First-principles data

formula, space group, case, theory, remark, formation energy [eV]
Ba1 F6 In1 V1, P3m1, "neutral Va_F center (site 1 of 2), 27-atom cell, from the pure elements", r2SCAN, -, 5.2
Mo1 N4 Nb2 Zr1, P3m1, "neutral v_Zr center, 32-atom cell, from the pure elements", r2SCAN, -, 0.8
Bi1 N2 Sn1 Ti4, P-6m2, "neutral v_Ti center (site 1 of 2), 32-atom cell, from the pure elements", HSE06, doubtful: it includes the strain energy of another functional's geometry, 1.9
Mo1 Rh2 Zr3, P4/mmm, "neutral v_Rh center, 24-atom cell, from the pure elements", PET-OMat-S (machine-learned potential), -, 2.4
MgZn7S5Se3, P3m1, "neutral Se vacancy (site 2 of 3), 48-atom cell, from the pure elements", HSE06, doubtful: it includes the strain energy of another functional's geometry, 3.4
Mo2 S5 Te1 W1, P3m1, "neutral W_Te center, 36-atom cell, from the pure elements", PET-OMat-S (machine-learned potential), doubtful: it includes the strain energy of another functional's geometry, 3.6
ordered W0.5Mo0.5AsBr, P3m1, "neutral v_As center (next to 3 W), 24-atom cell, from the pure elements", HSE06+D3(BJ), doubtful: it includes the strain energy of another functional's geometry, 3.6
ordered Sn0.8Ge0.2S0.9Se0.1, P1, "neutral Ge_S center (site 7 of 9), 40-atom cell, from the pure elements", PET-OMat-S (machine-learned potential), -, 1.7
Bi2 Pd4 Sb2 Sr3, P-3m1, "neutral v_Pd center (3-fold site), 44-atom cell, from the pure elements", HSE06, doubtful: it includes the strain energy of another functional's geometry, 1.4
TaV3Te8, P-6m2, "neutral V-on-Te antisite (site 2 of 4), 36-atom cell, from the pure elements", rVV10, -, 2.9
Fe3Sn7, Im-3m, "neutral Fe vacancy, 40-atom cell, Sn-rich", optB88-vdW, doubtful: it includes the strain energy of another functional's geometry, 0.5
Ca1 P4 Ru6, P-6m2, "neutral v_P center (9-fold site), 33-atom cell, from the pure elements", PET-OMat-S (machine-learned potential), -, 4.8
Hf4AuS8, I-4m2, "neutral Au interstitial, 26-atom cell, from the pure elements", r2SCAN, -, 1.3
Ba2MgZn3Ga4, P-4m2, "neutral Zn vacancy (5-fold site), 30-atom cell, from the pure elements", r2SCAN+SOC, doubtful: it includes the strain energy of another functional's geometry, 1.2
In8P6AsSb, Pm, "neutral In interstitial, 32-atom cell, from the pure elements", vdW-DF, doubtful: it includes the strain energy of another functional's geometry, 3.9
ordered Ta0.5Nb0.5N, P321, "neutral Ta_Nb center (6-fold site), 36-atom cell, from the pure elements", PBEsol, -, 0.0
Au1 La1 Y1 Zn1, P4mm, "neutral Au_i center, 32-atom cell, from the pure elements", r2SCAN, doubtful: a label or description may not fit the structure that was computed, 0.2
La3 Lu1 O6, Pm, "neutral v_La center (site 2 of 3), 30-atom cell, from the pure elements", r2SCAN+D3(BJ), -, 12.8
rock-salt neptunium monosulfide, -, "neutral v_S center, 32-atom cell, S-rich", MACE-MPA-0 (machine-learned potential), -, 4.8
Ge1 Sb2 Zr6, P31m, "neutral Zr_Sb center, 27-atom cell, from the pure elements", vdW-DF-C09, doubtful: it includes the strain energy of another functional's geometry, 3.6
dipalladium silicide, P4/nmm, "neutral v_Si center, 24-atom cell, Si-rich", PET-OMat-S (machine-learned potential), -, 2.2
Al1 O6 Sc1 Zn3, R3m, "neutral v_O center (site 6 of 6), 33-atom cell, from the pure elements", r2SCAN+rVV10, -, 6.0
C1 Ni1 Ti1, P-62m, "neutral Ti_Ni center, 27-atom cell, from the pure elements", MACE-MPA-0 (machine-learned potential), -, 0.0
YScRhPt, P4mm, "neutral Pt-on-Rh antisite, 32-atom cell, from the pure elements", BEEF-vdW, doubtful: it includes the strain energy of another functional's geometry, -0.4
Li2 Mg1 O4 Ti1, I-4m2, "neutral Li_i center, 40-atom cell, from the pure elements", LDA, doubtful: it includes the strain energy of another functional's geometry, -0.1
Ga3 Pt4 Sb1 Sr2, P-4m2, "neutral v_Pt center (site 1 of 3), 30-atom cell, from the pure elements", HSE06, doubtful: it includes the strain energy of another functional's geometry, 1.4
VMn3Te8, -, "neutral V-on-Te antisite (next to 3 Mn) in a sheet, 36-atom cell, from the pure elements", MACE-MPA-0 (machine-learned potential), -, 2.0
Ga3 Sb3 Sc10, P-62m, "neutral Sc_Sb center, 32-atom cell, from the pure elements", HSE06, doubtful: it includes the strain energy of another functional's geometry, 4.1
YGaF6, Fm-3m, "neutral Y vacancy, 32-atom cell, from the pure elements", PBEsol, -, 20.3
Y8Ge3PS4, R-3m, "neutral Ge interstitial, 32-atom cell, from the pure elements", r2SCAN, -, 2.4
Pd4Au3In2, C2/m, "neutral In vacancy, 36-atom cell, from the pure elements", r2SCAN, doubtful, 2.6
InGa5AlSb7, Cm, "neutral Sb vacancy (site 5 of 7), 42-atom cell, from the pure elements", BEEF-vdW, doubtful: it includes the strain energy of another functional's geometry, 0.9